Q: What does r2SCAN+rVV10 give for the reaction Ru(EtCp)2 → C14H17Ru* + H* (by C-H scission; Ru(EtCp)2 = bis(ethylcyclopentadienyl)ruthenium) at a full inhibitor layer of 3-hexyne (bound by hexyne → C6H9* + ½ H2; 3.4 per nm²) on clean Co(0001) surface (1.47 nm² supercell) (remark: an unconfirmed saddle)?
A: The Bader charge of the reacting Co atom at the transition state is 0.15 e, the Bader charge of the reacting C atom at the transition state is -0.17 e and the Bader charge of the reacting H atom at the transition state is -0.16 e.

Task: estimate the r2SCAN+rVV10 result for the reaction HfCl4 → HfCl3* + Cl* on w-CoO(0001) with a bridging OH density of 5.7 × 10¹⁴ cm⁻² (Co native oxide model) (1.40 nm² supercell).
Answer: Bader charge of the reacting Co atom at the transition state 1.23 e, Bader charge of the reacting O atom at the transition state -1.28 e, Bader charge of the reacting Hf atom at the transition state 2.56 e and Bader charge of the reacting Cl atom at the transition state -0.70 e

Q: What does r2SCAN+rVV10 give for the reaction Co(C5H5)(CO)* → Co(C5H5)* + CO* (further dissociation; following CoCp(CO)2 → Co(C5H5)(CO)* + CO*; the grafted Co is bonded to three Ru of the surface) on Ru(0001) clean surface (1.01 nm² surface cell) (remark: a structure isn't fully relaxed)?
A: The Bader charge of the reacting Co atom at the transition state is 0.48 e and the Bader charge of the reacting C atom at the transition state is 0.82 e.

Task: estimate the r2SCAN+rVV10 result for the reaction CoCp2 → Co(C5H5)* + C5H5* (CoCp2 = bis(cyclopentadienyl)cobalt) on bare Cu(111) (0.88 nm² cell) (remark: an unconfirmed saddle).
Answer: Bader charge of the reacting Co atom at the transition state 0.74 e

Task: estimate the r2SCAN+rVV10 result for the reaction H2 → H* + H* on bare CoSi2(111) with the surface stacking sequence Si/Co/Si (1.10 nm² supercell).
Answer: Bader charge of the reacting Co atom at the transition state -0.74 e